DFT results

Q: What does rMS-RPBEl give for orthorhombic Ba₂Sr₂SSe₃ in Pmmm?
A: The E_f is -2.09 eV per atom.

Q: What does AM05 give for orthorhombic AlBNP in Pmc2₁ (biaxially strained by +1% in the (001) plane)?
A: The calculated energy band gap is 0.77 eV.

Q: What does MS-PBEl give for tetragonal ordered TaGe₀.₂₅Si₁.₇₅ in P4mm?
A: The E_f is -0.32 eV per atom.

Q: What does PBEsol give for Ba4Zn3AgGe4 in I-42m?
A: The C33 is 43.91 GPa, the C44 is 17.66 GPa, the Poisson's ratio (Voigt–Reuss–Hill average) is 0.243, the vL (polycrystal) is 3.134 km s⁻¹, the S-wave velocity of the polycrystalline material is 1.826 km s⁻¹ and the Debye temperature ΘD from the average sound velocity is 204.4 K.

Q: What does LDA give for K2SbBr5 in C2?
A: The electron effective mass m* is 0.52 m0.

Task: estimate the vdW-DF2 result for trigonal Ca₂In₂S₅ in P3̄m1.
Answer: E_f -1.47 eV per atom

Task: estimate the HSE06 result for monoclinic CsKH₄N₂ in Pm.
Answer: calculated energy band gap 3.19 eV

Task: estimate the LDA result for rhombohedral Cd₃Zn₂Se₂Te₃ in R3m (remark: doubtful: it includes the strain energy of another functional's geometry).
Answer: E_f -0.44 eV per atom

Task: estimate the LDA result for tetragonal Hg₂GeSiBi₄ in I4̄.
Answer: electronic density of states near the Fermi level (within about 0.2 eV) 0.191 states/eV per atom

Task: estimate the PBEsol result for tetragonal TaNbGe in I4mm.
Answer: resistivity ρ at 300 K 22.7 μΩ-cm

Task: estimate the r²SCAN+rVV10 result for tetragonal Ni₃Ga₂Al in P4/mmm.
Answer: electronic density of states near the Fermi level (within about 0.4 eV) 0.444 states/eV per atom

Q: What does r2SCAN give for tetragonal Al₄PAs₂Sb in I4̄2m (under uniaxial strain of +1% in the [100] direction)?
A: The total energy per atom referenced to zero strain is 0.585 meV/atom and the uniaxial stress (+ tensile, − compressive) is 0.801 GPa.